DFT results

r²SCAN predicts that intermetallic MoCo4Al5 in P4/mmm, tetragonal (-3% biaxial strain in the (100) plane) (remark: doubtful: the average over energy may be far from the value at the Fermi level itself, and can even change the other way) has a density of states within about 0.2 eV of the Fermi level of 0.549 states/eV per atom.

GGA-PBEsol predicts that RbNaZnTe2 (rubidium sodium zinc telluride) in C2/c, monoclinic has a volume of 34.7 Å³/atom.

HSE predicts that intermetallic Zr2PdMn3Al2 in P3m1, trigonal (spins ferromagnetic) has a formation energy of -0.28 eV/atom.

r²SCAN+D3(BJ) gives ordered Ti0.25Zr0.75SSe in P3m1, trigonal (+1% uniaxial strain along [1-100]) an energy relative to the unstrained cell of 0.829 meV/atom and a uniaxial stress, positive in tension of 1.225 GPa.

PET-OMat-S (machine-learned potential) predicts that Ca2Rh in I4/mcm (remark: without LO-TO splitting) has a highest zone-center phonon frequency of 211 cm-1.

AM05 predicts that ordered AsSbSe1.5Te1.5 in Imm2, orthorhombic (remark: doubtful: it includes the strain energy of another functional's geometry) has a formation energy of 0.03 eV/atom.

r²SCAN predicts that TlLi2ICl2 in I-42m, tetragonal has a mean electron effective mass of 0.54 m_e.

r²SCAN gives Nb3AlN2 (niobium aluminum nitride) in P6_3/mmc, hexagonal (-1% biaxial strain in the (0001) plane) a volume of 13.0 Å³/atom.